Q: What does r2SCAN ΔSCF on r2SCAN+rVV10 geometries give for a surface Al atom (bonded to 3 O, and to C of the adsorbate; 0.8 Å below the adsorbate-free surface's top heavy atom) beside intact adsorbed CF2 on amorphous Al2O3 surface at a coverage of 7.2 OH per nm² (coverage 0.90 per nm²) (remark: its lab check passed, but had no case like this; one small patch, and a learned potential made the glass; the surface is metastable, as it has a lower form; at best metastable, as a reacted form is lower; a bond of the surface opens)?
A: The binding energy offset of the aluminum 2p3/2 photoemission peak from the substrate's own peak is -0.40 eV, the Al 2p3/2 XPS shift due to initial-state effects, measured from the substrate's own peak is -0.77 eV and the relaxation contribution to the Al 2p3/2 chemical shift with respect to the substrate peak is 0.37 eV.